Calculated properties

crystal & space group & functional & result & experimental value \\
\hline
Ba2BiSbO6 & R-3 & HSE & theoretical direct gap E$_g$^dir 4.03 eV; D$_{calc}$ 7.46 g/cm3; E$_{compound}$ − E$_{competing}$ phases -10 meV/atom & - \\
ZrO2 & Pca21 & r²SCAN & D$_{calc}$ 5.99 g/cm3; E$_{compound}$ − E$_{competing}$ phases 17 meV/atom; cohesive energy per atom 7.52 eV per atom & ZrO2 (baddeleyite, P21/c): density 5.69 g/cm³ (specific gravity of pigment); ZrO2 (phase not stated): cohesive energy 7.7 eV per atom (heat of atomization, solid oxide) \\